Calculated properties

ZnAl3(211) surface (space group #221) by r2SCAN -> surface formation energy 0.96 J/m²
KYTe2 (space group #166) by r2SCAN -> mass density 4.46 g cm⁻³, energy relative to competing phases -153 meV per atom, cohesive energy per atom 4.05 eV/atom
MgTi2N3 (space group #71), double counting: following, bands: r2scan, kelvin: 600, wavelength: 5000 by r2SCAN+DMFT at 600 K with no U on the anions -> energy gap of the paramagnetic phase in the DMFT optical-response calculation 0.0 eV, R(5000 nm) from DMFT 95 %, α(5000 nm) from DMFT 42.5 per μm, ratio of DMFT to DFT optical spectral weight up to 0.5 eV 90 %, solar absorptance α_s of a planar surface (DMFT) 59 %, light transmittance τ_v (metal film, thickness 10 nm, DMFT) 72 %
Pd3Au2Cd (space group #129) by r2SCAN -> resistivity ρ at 300 K 5.1 μΩ·cm
Hf3O3N2 (space group #166) by an independent-particle absorption spectrum (r2SCAN, shifted to G0W0's gap) -> calculated energy of the absorption threshold above the fundamental gap 0.31 eV, birefringence value (Δn) at λ = 589 nm 0.072, n(589 nm) 2.48
GaAl3 (space group P63/mmc), spin-orbit: if heavy by r2SCAN with the coupling to phonons -> Sommerfeld constant from r2SCAN with any spin-orbit coupling correction included 5.13 mJ/(mol K²)
CdAl2SiP4 (space group #121), temperature: 300 by Boltzmann equation in r2SCAN+rVV10 -> average lattice thermal conductivity at 300 K (r2SCAN+rVV10) 23.1 W/(m·K), r2SCAN BTE phonon thermal conductivity κ_ph in the direction of poorest heat conduction at 300 K 21.89 W/(m·K), anisotropy factor κ_lat(max)/κ_lat(min) at T = 300 K from the BTE with the r2SCAN meta-GGA 1.09, average phonon linewidth-to-frequency ratio at 300 K from the Boltzmann transport equation with r2SCAN 0.53 %, ratio of coherence conductivity κ_c to total lattice thermal conductivity κ_L at 300 K (BTE with the r2SCAN functional) 0.42 %
trirutile magnesium antimonate, temperature: 300 by r2SCAN -> r2SCAN Boltzmann-transport lattice thermal conductivity κ_l along the best-conducting direction at 300 K 32.92 W/(m·K), average lattice thermal conductivity κ_L at 300 K without isotope scattering (Boltzmann transport equation, r2SCAN) 29.85 W/(m·K), fractional four-phonon contribution to the inverse lifetime of heat-carrying phonons at 300 K from Boltzmann transport theory at the r2SCAN level 2.6 %, κ-weighted median phonon MFP (r2SCAN, BTE, 300 K) 112.2 nm, lattice thermal conductivity along the a axis at 300 K from the Boltzmann transport equation with r2SCAN 27.56 W/(m·K), b-axis κ_l at T = 300 K obtained by solving the BTE with the r²SCAN functional 27.56 W/(m·K)
Mn3HF5 (space group Cmmm) by r2SCAN+U -> frequency of the highest optical mode at q = 0 neglecting LO–TO splitting 1195 1/cm
TaSi2 (space group I4/mmm), (211) surface by r2SCAN -> surface formation energy 2.32 J/m²
In2B3Se3(01-1) surface (space group #2) by r2SCAN (remark: perhaps lowered by a distortion) -> surface formation energy 0.14 J/m²
Y2RhIrTe2 (space group I-42d), (103) surface by r2SCAN+rVV10 -> surface formation energy 1.30 J/m²
As2Te2Se (space group #166) by rev-vdW-DF2 -> atomic volume 26.7 Å^3/atom
Ag2In2Mo9S11 (space group #15), temperature: 300 by Boltzmann equation in r2SCAN -> mean fractional phonon linewidth ⟨Γ/ω⟩ at T = 300 K from r²SCAN 10.6 %
ZrN (space group P-3m1) by r2SCAN+rVV10, for the best-conducting or the mean polarisation (remark: above a zero of ε1 at 2.80 eV that is too damped to count) -> lowest plasmon resonance energy (max-conductivity or avg. polarization) 14.39 eV
YAg3Te3 (space group #148) by G0W0 with spin-orbit coupling -> calculated band gap E_g 1.68 eV
RbIn5Te8 (space group #119), temperature: 600, bands: hse06, carriers: holes, doping: 19 by strained cells' stresses (r2SCAN+rVV10) -> AMSET input longitudinal modulus 37 GPa
Mn2RhO6 (space group P42/mnm) by r2SCAN+U -> maximum local magnetic moment 2.54 μ_B, net magnetization 0.00 T, energetic preference for ferromagnetism over the lowest-lying alternative ordering -16 meV per magnetic atom
CaY2ReIrH12 (space group R3m) by r2SCANh -> atomic volume 10.3 Å^3/atom
Cs7RbSn4Br6Cl18 (space group #35) by r2SCAN -> atomic volume 33.0 Å^3/atom
ScInO3(01-12) surface (space group #161) by r2SCAN -> surface formation energy 1.34 J/m²
2H-WTe2 (space group P63/mmc) by r2SCAN+rVV10 -> mass density 9.46 g cm⁻³, cohesive energy per atom 4.55 eV/atom; vs measured: WTe2 (Pmn21): density = 9.43 g/cm³
SrTa2Nb2O6 (space group #123) by r2SCAN, from the Fermi surface -> ⟨ω_p⟩ 3.30 eV
La4PdGa6Al6 (space group #229) by a learned potential, at 300 K with vibrations, on a structure that the potential relaxed and DFT didn't -> MLIP atomic volume at 300 K with phonon contributions 20.75 Å^3/atom